Formula & Symmetry & System & Functional & Remark & Result \\
\hline
CuAl2-type Ta$_{2}$Ni & - & Sn-on-Ta substitution, 1 in 16 & HSE06 & - & N(E) within ~0.4 eV of E$_{F}$ 0.634 states/eV per atom \\
tetragonal Mg$_{2}$TiRh$_{4}$In & P4/mmm, tetragonal & Ga-on-In substitution, 1 in 4 & r2SCAN+D3(BJ) & - & N(E) within ~0.4 eV of E$_{F}$ 0.254 states/eV per atom \\
SrAuAs & P-6m2 & neutral As-on-Au antisite, 24-atom cell & rMS-RPBEl & - & N(E) within ~0.4 eV of E$_{F}$ 0.212 states/eV per atom \\
tetragonal NbCoC$_{2}$ & P4/mmm, tetragonal & - & r2SCAN+rVV10 & - & N(E) within ~0.4 eV of E$_{F}$ 0.429 states/eV per atom \\
triclinic Pd$_{8}$Si$_{2}$S & P-1, triclinic & neutral Si vacancy, 33-atom cell & r2SCAN & - & N(E) within ~0.4 eV of E$_{F}$ 0.437 states/eV per atom \\
Sc8As3Te3Se & R-3m & - & r2SCAN & - & N(E) within ~0.4 eV of E$_{F}$ 0.518 states/eV per atom \\
trigonal BaCa$_{3}$Pd$_{8}$ & P3m1, trigonal & La-on-Ca substitution (next to 4 Ca and 12 Pd), 1 in 9 & HSE06 & - & N(E) within ~0.4 eV of E$_{F}$ 0.254 states/eV per atom \\
monoclinic La$_{4}$CoPd & P2/m, monoclinic & - & WC & - & N(E) within ~0.4 eV of E$_{F}$ 1.087 states/eV per atom \\
tetragonal Mg$_{2}$WRh$_{3}$ & P4/mmm, tetragonal & Zn-on-Mg substitution, 1 in 8 & optB88-vdW & - & N(E) within ~0.4 eV of E$_{F}$ 0.613 states/eV per atom \\
AuCu2Sn3 & P-3m1 & Al substituting for Sn (site 2 of 3), 1 in 18 & HSE06 & - & N(E) within ~0.4 eV of E$_{F}$ 0.279 states/eV per atom \\
LiEuPSe4 & Ama2 & neutral P vacancy, 28-atom cell & HSE06 & - & N(E) within ~0.4 eV of E$_{F}$ 0.244 states/eV per atom; spin polarisation in the vicinity of the Fermi level 81.11 %; total magnetic moment per cell 27 μ_B; maximum site-projected spin moment 6.812 μ_B \\
monoclinic Sr$_{2}$In$_{2}$Bi$_{2}$As & C2/m, monoclinic & neutral As vacancy, 28-atom cell & vdW-DF-cx & - & N(E) within ~0.4 eV of E$_{F}$ 0.393 states/eV per atom \\
Ta2OsRu & C2 & - & r2SCAN & - & N(E) within ~0.4 eV of E$_{F}$ 0.612 states/eV per atom; ΔH$_{mix}$ relative to TaRu (Imma) and TaOs (Imma) -5.796 meV/atom \\
tetragonal Ba$_{2}$NiO$_{4}$ & I4/mmm, tetragonal & K-on-Ba substitution, 10% K & r2SCAN & - & N(E) within ~0.4 eV of E$_{F}$ 0.728 states/eV per atom; spin polarisation in the vicinity of the Fermi level -36.86 %; total magnetic moment per cell 4.902 μ_B; maximum site-projected spin moment 0.725 μ_B \\
triclinic Zr$_{4}$C$_{2}$O & P-1, triclinic & - & r2SCAN & - & N(E) within ~0.4 eV of E$_{F}$ 0.321 states/eV per atom \\
Fe3Co5 & P4mm & Mn substituting for Fe (site 1 of 3), 1 in 12 & r2SCAN+rVV10 & - & N(E) within ~0.4 eV of E$_{F}$ 0.653 states/eV per atom; spin polarisation in the vicinity of the Fermi level -58.19 %; total magnetic moment per cell 72.19 μ_B; maximum site-projected spin moment 3.420 μ_B \\
tetragonal CuAl$_{7}$ & P4/mmm, tetragonal & neutral Al vacancy (site 1 of 4), 32-atom cell & PBEsol & - & N(E) within ~0.4 eV of E$_{F}$ 0.388 states/eV per atom \\
tetragonal Pt$_{2}$Ge & I4/mmm, tetragonal & Bi-on-Ge substitution, 1 in 8 & r2SCAN+SOC & - & N(E) within ~0.4 eV of E$_{F}$ 0.281 states/eV per atom \\
hexagonal Zr$_{3}$O & P6$_{3}$22, hexagonal & Bi-on-Zr substitution, 1 in 18 & r2SCAN & - & N(E) within ~0.4 eV of E$_{F}$ 0.649 states/eV per atom \\
Fe3Ni & P2/m & Co substituting for Fe (8-fold site), 4.17% Co & BEEF-vdW & - & N(E) within ~0.4 eV of E$_{F}$ 0.908 states/eV per atom; spin polarisation in the vicinity of the Fermi level -53.58 %; total magnetic moment per cell 66.88 μ_B; maximum site-projected spin moment 2.622 μ_B \\
hexagonal Cs$_{3}$As & P6$_{3}$cm, hexagonal & - & PBEsol & - & N(E) within ~0.4 eV of E$_{F}$ 0.663 states/eV per atom \\
tetragonal BaSr$_{3}$Rh$_{4}$Co$_{4}$Sn$_{8}$ & I4mm, tetragonal & - & r2SCAN & - & N(E) within ~0.4 eV of E$_{F}$ 0.742 states/eV per atom; ΔH$_{mix}$ relative to BaRhCoSn$_{2}$ (P4/nmm) and SrRhCoSn$_{2}$ (P4/nmm) 1.759 meV/atom \\
tetragonal Y$_{5}$Pt$_{2}$Ag & I4/mcm, tetragonal & - & HSE06 & - & N(E) within ~0.4 eV of E$_{F}$ 0.813 states/eV per atom \\
Mn2CoSn & F-43m & Cr substituting for Mn (next to 4 Mn and 4 Sn), 1 in 16 & HSE06 & doubtful: the run may have ended in a false, metastable or unconverged electronic or spin state & N(E) within ~0.4 eV of E$_{F}$ 0.421 states/eV per atom; spin polarisation in the vicinity of the Fermi level -32.99 %; total magnetic moment per cell 72.08 μ_B; maximum site-projected spin moment 4.043 μ_B \\